Calculated properties

Q: What does r²SCAN give for monoclinic LiHoO$_2$ (space group P2$_1$/c)?
A: The effective mass of electrons at an angle of 8° to [10$\bar{1}$] is 0.38 mₑ, the m$_e$* along b is 0.52 mₑ and the effective mass of electrons at an angle of 9° to [101] is 0.54 mₑ.

Task: estimate the r2SCAN+rVV10 result for Ba2ZnSnSe5 (space group Cmc21).
Answer: effective electron mass in the a direction 0.22 mₑ, electron mass parallel to the c-axis 0.26 mₑ and m$_e$* along b 0.27 mₑ

Task: estimate the r2SCAN+rVV10 result for monoclinic KNaVSe$_3$ (space group C2/c).
Answer: effective mass of electrons at an angle of 16° to [10$\bar{1}$] 1.4 mₑ, m$_e$* along b 6.6 mₑ and effective mass of electrons at an angle of 13° to [101] 7.3 mₑ

Q: What does r2SCAN+rVV10 give for orthorhombic Cs$_2$AgNbS$_4$ (space group Fddd)?
A: The electron mass parallel to the c-axis is 2.0 mₑ, the m$_e$* along b is 2.1 mₑ and the effective electron mass in the a direction is 2.2 mₑ.

Task: estimate the r2SCAN+rVV10 result for orthorhombic CsLi$_2$As (space group Pmmn).
Answer: m$_e$* along b 0.25 mₑ, electron mass parallel to the c-axis 0.26 mₑ and effective electron mass in the a direction 0.38 mₑ

Task: estimate the r2SCAN+rVV10 result for monoclinic Rb$_3$NdY$_2$S$_6$ (space group C2/m).
Answer: m$_e$* along b 0.51 mₑ, effective electron mass in the a direction 0.52 mₑ and m$_e$* (⊥ ab) 0.70 mₑ

Task: estimate the r2SCAN+rVV10 result for orthorhombic Na$_2$CaCdSb$_2$ (space group Pmc2$_1$).
Answer: effective electron mass in the a direction 0.13 mₑ, electron mass parallel to the c-axis 0.17 mₑ and m$_e$* along b 0.25 mₑ

Task: estimate the r²SCAN result for BaGeV2O8 (space group C2/m).
Answer: m$_e$* along b 1.5 mₑ and effective mass m$_n$* for electrons 2° away from the a axis 6.9 mₑ

Task: estimate the r²SCAN result for Li2RaGeS4 (space group I-42m).
Answer: electron effective mass in the ab plane 0.52 mₑ and electron mass parallel to the c-axis 0.42 mₑ

Q: What does r2SCAN+rVV10 give for Cs3Bi2NpSe6 (space group C2/m)?
A: The effective mass m$_n$* for electrons 5° away from the a axis is 0.42 mₑ, the m$_e$* along b is 0.49 mₑ and the electron effective mass at 5° from the normal to the ab plane is 4.6 mₑ.

Q: What does r2SCAN+rVV10 give for monoclinic Li$_2$CaCeTe$_4$ (space group P2/m)?
A: The m$_e$* along b is 15 mₑ.

Q: What does r2SCAN+rVV10 give for monoclinic ordered Ba$_{0.25}$Sr$_{0.25}$Ca$_{0.5}$Te (space group P2/m)?
A: The effective mass of electrons at an angle of 13° to [10$\bar{1}$] is 0.38 mₑ, the effective mass of electrons at an angle of 13° to [101] is 0.40 mₑ and the m$_e$* along b is 0.41 mₑ.

Task: estimate the r2SCAN+rVV10 result for trigonal W$_2$MoS$_6$ (space group P3m1).
Answer: electron effective mass in the ab plane 0.48 mₑ

Q: What does r²SCAN give for rhombohedral Li$_2$NpMoO$_6$ (space group R3)?
A: The electron effective mass in the ab plane is 4.1 mₑ and the electron mass parallel to the c-axis is 2.1 mₑ.

Task: estimate the r2SCAN+rVV10 result for orthorhombic Cs$_3$SbS$_4$ (space group Pnma).
Answer: m$_e$* along b 0.57 mₑ, electron mass parallel to the c-axis 1.1 mₑ and effective electron mass in the a direction 1.2 mₑ

Q: What does r²SCAN give for Ba2Ga(OH)7 (space group C2/c)?
A: The effective mass of electrons at an angle of 2° to [101] is 0.44 mₑ, the m$_e$* along b is 0.45 mₑ and the effective mass of electrons at an angle of 9° to [10$\bar{1}$] is 0.46 mₑ.